{"formula": "monoclinic HfO2", "sg": "P21/c", "case": "La on Hf's site next to Ta on Hf's site, charge 0, atom: Ta with 7 O at 1.93 to 2.24 Å, part of the defect", "xc": "PBEsol ΔSCF on r²SCAN geometries", "remark": "such values missed their lab check, which had only other elements; the frozen core may make Ta's shifts 10 to 20% too large", "Ta 4f BE shift referenced to the tantalum-on-hafnium defect with charge +1 [eV]": -0.36}